Crystal & Space group & Method & Incompressibility [GPa] \\
\hline
tetragonal MoGeSi & P4/nmm & r²SCAN & 194 \\
monoclinic BaSc$_{2}$Si$_{3}$O$_{10}$ & P2$_{1}$/m & r²SCAN & 118 \\
monoclinic Sr$_{7}$W$_{4}$O$_{19}$ & C2/m & r²SCAN & 113 \\
orthorhombic Ca$_{5}$Ni$_{17}$Ge$_{8}$ & Amm2 & r²SCAN & 120 \\
Hf4GeC2 & Cmcm & r²SCAN+rVV10 & 186 \\
SnNb2O6 & C2/c & r²SCAN+rVV10 & 114 \\
Sr4Mg3Ga5 & P63/mmc & r²SCAN+rVV10 & 38 \\
orthorhombic Sc$_{5}$Sb$_{2}$ & Cmcm & r²SCAN+rVV10 & 75 \\
trigonal VCr$_{3}$Ga$_{2}$C$_{2}$ & P3m1 & r²SCAN & 159 \\
BaAu2Ge2 & I4/mmm & r²SCAN & 71 \\
YPtGa & Pnma & r²SCAN & 122 \\
hexagonal InZr$_{3}$N$_{2}$ & P6$_{3}$/mmc & PBEsol & 171 \\
rhombohedral ScTiNi$_{2}$Sn$_{2}$ & R3m & r²SCAN & 118 \\
tetragonal Sm$_{8}$Pd$_{7}$BiSb$_{16}$ & I$\bar{4}$m2 & r²SCAN & 74 \\
tetragonal MgRuGe & P4/nmm & r²SCAN & 105 \\
tetragonal Sr$_{2}$AgAl$_{7}$ & P4mm & r²SCAN & 62 \\
tetragonal BiGa$_{2}$Se$_{4}$ & P4/nnc & r²SCAN & 22 \\
trigonal Y$_{12}$Si$_{5}$S$_{28}$ & P3 & r²SCAN & 70 \\
triclinic GeTe$_{3}$ & P1 & r²SCAN+rVV10 & 29 \\
orthorhombic C$_{4}$H$_{2}$O$_{3}$ & P2$_{1}$2$_{1}$2$_{1}$ & r²SCAN+rVV10 & 12 \\
TlCrTe2 & P-3m1 & r²SCAN & 41 \\
monoclinic Mg$_{3}$VO$_{4}$ & P2/c & r²SCAN+U & 171 \\
hexagonal CrNb$_{4}$S$_{8}$ & P6$_{3}$/mmc & r²SCAN & 83 \\
Pt4Cu3Sn & I4/mmm & r²SCAN & 205 \\